With DFT (r2SCAN), we obtain for Ga2AlN3 (space group P3m1) (temperature: 300) a maximum directional lattice thermal conductivity at 300 K from the Boltzmann transport equation with r2SCAN of 148.27 W/(m·K), an isotopically pure average lattice thermal conductivity at 300 K (r2SCAN, BTE) of 138.04 W/(m·K), a Γ_4ph/Γ_total of heat-carrying phonons at 300 K (r2SCAN, BTE) of 3.7 %, a MFP below which phonons contribute 50% of κ_lat at 300 K (r²SCAN, BTE) of 168.4 nm, a BTE-calculated LTC along the a axis at 300 K using r2SCAN of 148.27 W/(m·K) and a lattice contribution to the thermal conductivity along b at 300 K (Boltzmann transport, r2SCAN meta-GGA) of 148.27 W/(m·K).
Calculations on orthorhombic O4PtW (space group Cmmm) with r2SCAN+U, with independent particles yield a thin-film extinction coefficient (k) at λ = 365 nm of 0.83 and a film RI at 365 nm of 1.62.
With r2SCANh, of the electrons alone, at long wavelengths, we obtain for tetragonal AlNOZn (space group I41md) a birefringence Δn of 0.048 and a n of 2.135.
Calculations on rhombohedral CuLuO2 (space group R-3m) with r2SCAN, with a core hole yield a mean EB(O 1s) with the core hole included of 529.60 eV and a range of O 1s core-level binding energies across sites of 0.00 eV.
With DFT (r2SCAN), we obtain for rhombohedral Ge3Te4 (space group R-3m) a √⟨v_F²⟩ of 6.05 10⁵ m/s, a plasma frequency ωp along a of 4.73 eV, an unscreened plasma frequency along b of 4.73 eV and a c-axis plasma energy ħω_p of 3.90 eV.
With hybrid DFT (HSE06), we obtain for WMoSe3S (space group P3m1) a computed minimum direct band gap of 1.33 eV.
With DFT (r2SCAN), we obtain for Ta9W (space group P4/mmm) a bulk modulus B of 212 GPa.
Calculations on cubic ordered Mg0.25Hg0.75Se (space group P-43m) with r2SCAN+rVV10 yield a G-modulus of 13 GPa and an elastic modulus of 37 GPa.
Calculations on orthorhombic CoMn3 (space group Immm) with DFT (r2SCAN) yield a volume per atom of 12.9 Å³ per atom.
Calculations on Zr3Be4Se (space group P-6m2) with DFT (r2SCAN) yield a volume per atom of 15.3 Å³ per atom.
With r2SCAN+rVV10, we obtain for monoclinic NbSe8SrTiTl5 (space group P21) a G-modulus of 8 GPa and an elastic modulus of 21 GPa.
Calculations on triclinic As5Cd2GaSSi2Zn(010) (space group P1) with DFT (r2SCAN) yield an E_surf of 0.73 J/m².
With DFT (r2SCAN), we obtain for W2FeB2 (space group Immm) a mass density of 14.30 g/cm3, an energy relative to competing phases of 16 meV per atom, an E_coh of 6.96 eV per atom and a Fermi-level density of states of 0.41 per eV per atom.
With PBEsol, with the gap widened to HSE06's, we obtain for rhombohedral ordered Mg0.5Hg0.5O (space group R-3m) (carriers: electrons) an electronic dielectric constant with a scissor shift to the HSE06 band gap of 4.5 and a static relative permittivity εr with the bandgap opened to match HSE06 of 8.0.
Calculations on triclinic Cs7Li4O16Ta4Tl (space group P1) with r2SCANh yield a heat of formation of -2.45 eV per atom.
Calculations on triclinic Br2ClI3NbTl(210) (space group P1) with r2SCAN+rVV10 yield an E_surf of 0.16 J/m².